Calculated properties

[DFT-LDA] Zr2SSe2Te (P3m1, trigonal), using the Mo2SSe2Te cell parameters (remark: doubtful): density of electronic states g(E) within roughly 0.4 eV on either side of the Fermi level = 0.661 states/eV per atom
[DFT (PBEsol)] MnFe2Ni9 (P-3m1), +1.5% uniaxial strain along [11-20]: density of electronic states g(E) within roughly 0.4 eV on either side of the Fermi level = 0.831 states/eV per atom, electron spin polarization in an energy window around EF = -33.84 %, highest spin magnetic moment among all atomic sites = 3.096 μ_B, total energy per atom referenced to zero strain = 2.092 meV per atom, uniaxial stress (+ tensile, − compressive) = 4.005 GPa
[RPBE] TaNbN2 (P-6, hexagonal): density of electronic states g(E) within roughly 0.4 eV on either side of the Fermi level = 0.135 states/eV per atom
[DFT (PBE)] Ti2TaWCo8 (P3m1, trigonal): density of electronic states g(E) within roughly 0.4 eV on either side of the Fermi level = 1.479 states/eV per atom, electron spin polarization in an energy window around EF = -9.00 %, highest spin magnetic moment among all atomic sites = 0.902 μ_B
[revPBE] Mo3W5N8 (P-3m1, trigonal) (remark: doubtful: the cells may differ in a second way, such as a distortion that only some of them made, so their differences needn't come from the stated change): density of electronic states g(E) within roughly 0.4 eV on either side of the Fermi level = 0.438 states/eV per atom
[r2SCAN meta-GGA] Ta3V7Ge6 (P-62m), +4.5% biaxial strain in the (10-10) plane: density of electronic states g(E) within roughly 0.4 eV on either side of the Fermi level = 0.682 states/eV per atom
[DFT (PBE)] HfCoPt6 (P4/mmm, tetragonal): density of electronic states g(E) within roughly 0.4 eV on either side of the Fermi level = 0.980 states/eV per atom, highest spin magnetic moment among all atomic sites = 2.124 μ_B
[SCAN] TiNbO4 (Pmn2_1, orthorhombic) (remark: doubtful): density of electronic states g(E) within roughly 0.4 eV on either side of the Fermi level = 0.439 states/eV per atom